{"formula": "amorphous Ga-Zn oxide (Ga:Zn = 1:1)", "case": "O atom (bonded to 1 Ga and 3 Zn; 3.53 Å from the defect) at interstitial H (charge -1; as a hydroxyl; nearest metals Zn at 2.4 Å, Ga at 2.4 Å, Zn at 2.4 Å, Zn at 2.6 Å and Ga at 3.2 Å)", "xc": "LAK on r2SCAN geometries", "remark": "such values missed their lab check; a learned potential made the glass; metals trap two of the electrons; includes a lasting rearrangement of the glass", "quadrupole coupling C_Q of ¹⁷O [MHz]": 2.48}
{"formula": "cobalt–CH3CH(CH3)NC(CH2)NCH(CH3)CH3 fragment on the Co/Si-terminated CoSi2(110) surface", "xc": "rev-vdW-DF2", "net Bader charge on the adsorbate [e]": -1.60, "work function change on adsorption (one adsorbate per 1.62 nm²) [eV]": -0.84, "highest harmonic wavenumber of the adsorbate [cm-1]": 3134}
{"formula": "Ga-Zn-O in the amorphous phase (Ga:Zn at. ratio 1:2)", "case": "O atom (neighbours Zn at 1.86 Å (which has 4 O), Zn at 1.88 Å (4 O), Zn at 1.91 Å (4 O)), non-defective cell, melt-quench realization 6", "xc": "r2SCAN ΔSCF", "remark": "not checked against measurements; a learned potential made the glass", "core-level O 1s binding-energy shift (relative to its element's mean in the defect-free film) [eV]": -0.77}
{"formula": "SiH2Br2* → SiH2Br* + Br* on the Sc/Si-terminated ScSi(010) surface (lattice constants c < a < b)", "xc": "r2SCAN+rVV10//rev-vdW-DF2", "remark": "not checked against measurements; an adsorbate has partly split; a bond is so stretched that an adsorbate may be little more than its pieces", "reaction energy (each species adsorbed separately) [eV]": -0.82}
{"formula": "ZnF2(110) surface with one added formula unit of ZnF2", "case": "reaction Zn* + 2 F* + 2 CH3OH(g) → Zn(OCH3)2(g) + 2 HF(g) at the added Zn atom (originally bonded to 5 F), 1.65 nm^2 surface supercell", "xc": "RPBE//r2SCAN+rVV10", "remark": "r2SCAN+rVV10 missed its lab check on which materials etch", "overall reaction energy per atom removed [eV]": 1.55}
{"formula": "hydroxylated monoclinic HfO2(001), with 7.6 bridging OH per nm², after adding 7.6 HF per nm²", "case": "one impact of a neutral 25 eV Ar atom, incident along the normal, aimed at a point 0.1 Å from the highest Hf atom, on a line that passes 0.70 Å from F at the top and 1.99 Å from H at the top, slab at 0 K", "xc": "r2SCAN molecular dynamics", "remark": "one trajectory, not a mean", "greatest depth of the Ar (below the host's highest atom, negative above it) [Å]": -0.11, "closest approach of the projectile to any F atom [Å]": 1.61, "closest approach of the projectile to any H atom [Å]": 2.04, "closest approach of the projectile to any Hf atom [Å]": 2.15, "closest approach of the projectile to any O atom [Å]": 2.03}
{"formula": "(10-11) AlN surface", "sg": "P6_3mc", "case": "B4 (wurtzite-type), 18.9 Å slab, 1×1 relaxation cell, cleavage plane between layers 0.39 Å apart, Al on top at both surfaces, one face, N atom lying 0.24 Å under the top atom", "xc": "r2SCAN", "remark": "may depend on the slab's thickness", "outward displacement from the bulk site [Å]": -0.01, "lateral displacement from the bulk site [Å]": 0.05, "Bader charge [e]": -2.17, "shortest N-Al distance [Å]": 1.784, "atomic magnetic moment [μB]": 0.20}
{"formula": "monoclinic ZrO2", "sg": "P21/c", "case": "Cl on O's site next to Hf on Zr's site, charge 0, spin 1/2, on the O site with 3 Zr at a mean 2.09 Å, about C1 symmetry, nucleus: Zr with 7 O at 2.06 to 2.29 Å, 3.12 Å from the atom with the most spin", "xc": "PBEsol on HSE06 geometries", "remark": "hardly checked against measurements for such a metal; much of the isotropic part may be the PAW potential's error; the isotropic part is numerically unsure by about 3 MHz; the orbital term is left out, and may be large; the isotropic part lacks core polarization", "isotropic ⁹¹Zr hyperfine coupling a [MHz]": 21.8}
{"formula": "reaction TiCpCl3* → TiCl3* + (Cp)* on Al-terminated Al3Ti(110) precovered with 2.9 CH3CH(CH2)CH3 per nm²", "case": "cell cross-section 1.4 nm^2", "xc": "optB88-vdW//rev-vdW-DF2", "remark": "the same calculation in rev-vdW-DF2 missed its lab check on clean surfaces' barriers; the program warned about an electronic state; the barrier may be too high, as the path starts above the reactants' lowest state; the layer rearranges into a higher form than its reference, and a lower one may exist; the search may have missed a lower arrangement of the layer", "activation barrier from the adsorbed reactant [eV]": 1.81}
{"formula": "(101) surface of α-cristobalite SiO2 with a single-silanol density of 4.9 nm⁻²", "case": "etch step (*NH)SiF(CH3)2 + HF(g) + H2O(g) → *NH2 + H2O(g) + SiF2(CH3)2(g) (HF breaking the last Si-N back bond, with H2O as the proton's relay), supercell cross-section 1.63 nm²", "xc": "HSE06-D3(BJ)//r2SCAN+rVV10", "remark": "r2SCAN+rVV10 missed its lab check on barriers; a higher saddle may lie on the way", "activation barrier (from the adsorbed state) [eV]": 0.84, "transition-state energy (relative to the separated reactants) [eV]": -0.49, "reverse barrier (from the adsorbed products) [eV]": 0.90, "overall barrier (largest rise from any state to a later one, desorption included) [eV]": 0.95}
{"formula": "Ga-Zn-O in the amorphous phase (Ga:Zn at. ratio 5:1)", "case": "O atom (bonded to 2 Ga and 2 Zn at 1.82 to 2.24 Å), non-defective cell, melt-quench realization 4", "xc": "HSE06 on r2SCAN geometries", "remark": "such values missed their lab check; a learned potential made the glass", "quadrupole coupling C_Q of ¹⁷O [MHz]": 2.83}
{"formula": "nitrided SiO2 layer on the basal faces of 4H-SiC", "case": "added F atom (bonded to 1 C at 1.43 Å; 0.5 Å into the amorphous SiO2 from the interface at the C face (000-1) of 4H-SiC) at a C dangling bond (backed by three Si) with added F (charge 0; 0.2 Å into the 4H-SiC from the interface at the C face (000-1) of 4H-SiC) in a stack", "xc": "r2SCAN ΔSCF on HSE06 geometries", "remark": "atoms' shifts narrowly missed their lab check; one small model of the interface", "core-level F 1s binding energy (from the valence band maximum of 4H-SiC, calibrated to one measured line) [eV]": 684.78}
{"formula": "gaseous VH(vinyl)3", "case": "name: hydridotrivinylvanadium", "xc": "binary-encounter-Bethe (BEB) theory on Hartree-Fock orbitals with an ωB97M-V threshold", "remark": "not checked against measurements", "total electron-impact ionization cross section at 50 eV [Å²]": 17.7, "total electron-impact ionization cross section at 70 eV [Å²]": 18.7, "total electron-impact ionization cross section at 100 eV [Å²]": 18.2, "total electron-impact ionization cross section at 200 eV [Å²]": 14.5, "total electron-impact ionization cross section at 500 eV [Å²]": 8.58, "total electron-impact ionization cross section at 1000 eV [Å²]": 5.21}
{"formula": "Si", "sg": "Fd-3m", "case": "Nb dopant on the Si lattice site at the positive (interstitial) Frank partial, Burgers vector 1/3⟨111⟩, line along ⟨110⟩, fault plane (111), core structure: 5/7 ring, with every atom fourfold, one defect per 15.4 Å of line", "xc": "HSE06 on r2SCAN geometries", "remark": "the same calculation in r2SCAN missed its lab check", "binding energy to the dislocation (positive if they attract, charge 0) [eV]": 2.19}
{"formula": "CuAu-ordered Ga0.5Al0.5As", "case": "Ga-site Pd, alloy with ordered site occupancies", "xc": "DD-RSH-CAM", "emission width at 300 K (electron capture at charge 0) [eV]": 0.20}
{"formula": "Si0.5Ge0.5(100) dimer row with OH on Si and H on Ge in every dimer, alternating side to side", "case": "band of the Si-O stretch of O bonded to Mo and Si (mixed with the Mo-O stretch of O bonded to Mo and Si; bend of GeH bonded to three Si; one mode per cell) at the reacting site after the step O-H* + MoO2Cl2 → O-MoO2Cl* + HCl, supercell cross-section 1.2 nm²", "xc": "r2SCAN+rVV10", "remark": "not checked against measurements; one random arrangement of the alloy; the product may have lower forms", "infrared intensity (per cell, field normal to the surface) [km/mol]": 0.0}
{"formula": "clean MgO(100)", "case": "Ru atom (in a molecule with no bond to the surface; bonded to 10 C) of intact adsorbed Ru(EtCp)2, coverage = 0.71/nm2", "xc": "r2SCAN+rVV10", "shortest bond length Ru-C [Å]": 2.17, "longest bond length Ru-C [Å]": 2.20, "height above the adsorbate-free surface's top heavy atom [Å]": 4.2}
{"formula": "amorphous phase of In-Ga-Zn-O with 2:3:1 cation stoichiometry", "case": "O atom (bonded to 3 In and 1 Ga; 3.14 Å from the defect) at interstitial H (charge -1; as a hydroxyl; nearest metals Ga at 2.4 Å, Zn at 2.6 Å, In at 2.8 Å, Ga at 3.0 Å and Ga at 3.1 Å)", "xc": "r2SCAN", "remark": "not checked against measurements; a learned potential made the glass; metals trap two of the electrons, and in HSE06 such forms are almost never as stable as charge +1; includes a lasting rearrangement of the glass; without the cell's charged background, about 0.2 eV higher per unit of positive charge; with the core hole its sign may differ", "initial-state O 1s binding-energy shift (relative to its element's mean in the defect-free film) [eV]": -0.23, "initial-state O 1s binding-energy shift (relative to the same atom without the defect) [eV]": 0.12}
{"formula": "ordered In0.25Al0.75P", "sg": "P-43m", "case": "In-site Na, ordered compound, μi set to the pure elements", "xc": "r2SCAN with HSE06 band edges", "remark": "not checked against measurements", "formation energy with Fermi level in mid gap [eV]": 2.40, "most stable charge with Fermi level in mid gap [e]": -2}
{"formula": "Al2Se2Te monolayer, α-In2Se3 structure, selenium-aluminum-tellurium-aluminum-selenium from the bottom", "case": "lowest-energy 1×2 search result, polar form's cell, space group C2", "xc": "r2SCAN+rVV10", "remark": "not checked against measurements; the gap closes away from the polar form, so it's sensitive to the k-mesh; only roughly relaxed, and may have returned to the polar or another known form", "energy relative to the polar form [meV per 5-atom cell]": 36.00}
{"formula": "V_Al near the interface of coherently strained Al0.5Ga0.5N on GaN(0001)", "case": "1.0 Å from interface 2 into the Al0.5Ga0.5N facing the N-polar (000-1) face of GaN, bonded to 4 N", "xc": "r2SCAN", "remark": "one site in one model; the defect moves or rebonds away from this site; not converged with the cell's size; the same calculation in HSE06 missed its lab check", "effective correlation energy U (charge +3) [eV]": 0.91}
{"formula": "(0001) surface of LaF3", "case": "ligand transfer F* + SiFCl3 → Cl* + SiF2Cl2, which hands Cl to a top La atom (originally bonded to 9 F), 1.33 nm^2 surface supercell", "xc": "HSE06-D3(BJ)//r2SCAN+rVV10", "remark": "not checked against measurements; other bonds change too", "adsorption energy before reaction (negative if bound) [eV]": -0.85, "reaction energy (from the separated reactants to the separated products) [eV]": -0.76, "reaction energy (from the separated reactants to the adsorbed products, before desorption) [eV]": -1.26, "desorption energy of the gaseous product [eV]": 0.50}
{"formula": "indium interstitial near the heterointerface of an amorphous Al2O3 film on amorphous InGaZn4O7", "case": "4.6 Å into the amorphous Al2O3 from interface 1, bonded to 5 O at charge +3, bonded to 1 Al + 3 O at charge +1", "xc": "TASK", "remark": "one site in one model; a metastable level in HSE06; not converged with the cell's size; the same calculation in HSE06 missed its lab check", "transition level above valence band of amorphous InGaZn4O7 (+2/+1) [eV]": 1.48}
{"formula": "ZrSiO4", "sg": "I41/amd", "case": "interstitial Co, in the growth that favours it most, with chemical potentials relative to the elements of 0 eV for Co", "xc": "r2SCAN with HSE06 band edges", "remark": "a lower state may be missing; an unsure finite-size correction; not checked against measurements", "formation energy with Fermi level at valence band top (charge +3) [eV]": -5.07}